{"formula": "Sr3Mg2CdZn3Sb6", "sg": "Pnma", "case": "(011) surface", "xc": "DFT-r2SCAN", "surface formation energy [J m⁻²]": 0.48}
{"formula": "CuAu2NbTeSe3", "sg": "Cm", "xc": "DFT-r2SCAN", "density [g/cc]": 7.10, "energy above the lowest-energy combination of other phases [meV atom⁻¹]": 56, "atomisation energy per atom [eV atom⁻¹]": 3.81}